DFT results

Task: estimate the r2SCAN meta-GGA result for ordered Cd<sub>0.625</sub>Hg<sub>0.375</sub>Te [P-4, tetragonal].
Answer: lattice constant a 6.566 Å and lattice constant c 13.12 Å